Task: estimate the r²SCAN result for nickel(II) sulfide (space group P4<sub>2</sub>/mnm, tetragonal).
Answer: magnetic moment per atom 0.00 Bohr magnetons per atom

Q: What does r²SCAN give for O<sub>7</sub>TaYYb<sub>2</sub> (space group Cmcm, orthorhombic)?
A: The magnetic moment per atom is 0.00 Bohr magnetons per atom.